First-principles data

## Nb3Al(120) slab in P42/n
DFT (r2SCAN) results
surface energy: 2.08 J m-2

## Sr2MgMn2P2O2 in I4/mmm, (106) surface
DFT (r2SCAN) results
remark: may be polar
surface energy: 1.27 J m-2

## Li6LaAs3 in R-3m, (01-15) surface
DFT (r2SCAN) results
surface energy: 0.76 J m-2

## Li2Ca2NdYF12(11-1) slab in C2
DFT (r2SCAN) results
surface energy: 0.58 J m-2

## Ti12W16C19(10-14) slab in R3m
DFT (r2SCAN) results
surface energy: 2.37 J m-2

## In13P11S3(21-30) slab in P3
DFT (r2SCAN) results
remark: may be polar
surface energy: 0.67 J m-2

## Rb3K(BF4)4(10-1) slab in P21/m
DFT (r2SCAN) results
surface energy: 0.19 J m-2

## La6Mg5Ti5O24(101) slab in P-1
DFT (r2SCAN) results
surface energy: 1.22 J m-2